LDA on r2SCAN+rVV10 geometries run on short-circuited RuO2(100)/Pca2_1-Hf0.5Zr0.5O2(001)/RuO2(100) heterostructure with each electrode terminated by its O plane, 8 cation planes thick, ordered alloy, rutile RuO2 strained to fit the film, abrupt single-domain model, polarization counted from cubic fluorite, with 1/2 O removed and 1/2 N added for each outermost cation at its top interface (remark: not checked against measurements; an electrode reconstructed; sensitive to spin) finished: change in mean electron barrier of both interfaces on polarization reversal (Pup − P_down) = 0.41 eV
LDA on r2SCAN+rVV10 geometries run on Ru/o-Hf0.5Zr0.5O2/Ru stack in short circuit ((111)-oriented Pca2_1 film, (0001)-oriented metal), 6 cation planes thick, ordered alloy, hcp Ru strained to fit the film, abrupt single-domain model, polarization counted from cubic fluorite, with Sc in place of all the outermost cations and 1/2 O removed for each outermost cation at its top interface (remark: not checked against measurements) finished: change in mean electron barrier of both interfaces on polarization reversal (Pup − P_down) = -0.10 eV, energy difference between polarization states (up minus down) = -0.08 J m-2
TASK on r2SCAN+rVV10 geometries run on short-circuited Pt/o-Hf0.5Zr0.5O2/Pt heterostructure (polar Pca2_1 phase, all layers (111)-oriented), 6 cation planes thick, ordered alloy, fcc Pt strained to fit the film, abrupt single-domain model, polarization counted from cubic fluorite, with Si in place of all the outermost cations at its top interface (remark: not checked against measurements; an electrode reconstructed; rough, as the potential in the film isn't linear) finished: change in mean electron barrier of both interfaces on polarization reversal (Pup − P_down) = -1.07 eV